First-principles data

Within r²SCAN, the (110) face of SrLa₄Pt₄ (space group #87) is found to have a work function of 2.6 eV.

The (111) face of Hf₂CuGe₄ (space group #63) was studied in r²SCAN, where its work function equals 4.3 eV.

Within r²SCAN, the (211) face of CsCl-type ThBi is found to have a work function of 3.6 eV.

Within r²SCAN, the (101) face of ZrGaAl₂ (space group #139) is found to have a work function of 4.5 eV.

The (01-15) face of PbSn₂As₂ (space group #166) was studied in r2SCAN+rVV10, where its work function equals 4.0 eV.

The (110) face of HfIr (space group #11) was studied in r²SCAN, where its work function equals 4.3 eV.

The (10-12) face of NbCoRu (space group #194) was studied in r²SCAN, where its work function equals 4.6 eV.

The (11-26) face of V₃Ru₄Si (space group #166) was studied in r²SCAN, where its work function equals 4.1 eV.

The (101) face of Ti₄TaGe₃ (space group #140) was studied in r²SCAN, where its work function equals 3.9 eV.

The (100) surface of CeIrGe (space group Pnma) was studied in r²SCAN, where its work function equals 2.3 eV.

Within r²SCAN, the (103) face of CeRuRh (space group #74) is found to have a work function of 3.2 eV.

Within r²SCAN, the (301) face of ScNb₂Al₄ (space group #139) is found to have a work function of 3.9 eV.